Task: estimate the r²SCAN on HSE06 geometries result for interstitial Ir in diamond cubic Si (space group Fd-3m) (charge 0, spin 1/2, about Cs symmetry, nucleus: Ir with 6 Si at 2.33 to 2.44 Å, part of the defect, 2.33 Å from the atom with the most spin).
Answer: Voronoi spin population of the atom 0.151 electrons

Q: What does PBEsol on HSE06 geometries give for F at the C position in 4H-SiC (space group P6_3mc) (4H polytype, charge +2, spin 1/2, on the quasi-cubic site of C, about Cs symmetry, nucleus: Si with 4 C at 1.87 to 1.91 Å, 2.88 Å from the atom with the most spin, mean of 2 alike) (remark: this charge is never the stable one)?
A: The Voronoi spin population of the atom is 0.016 electrons.

Q: What does PBEsol on HSE06 geometries give for a missing O atom in monoclinic HfO2 (charge -2, spin 1, on the O site with 4 Hf at a mean 2.20 Å, about C1 symmetry, nucleus: Hf with 6 O at 2.10 to 2.26 Å, with the most spin) (remark: the ground state is unsure)?
A: The Voronoi spin population of the atom is 0.334 electrons.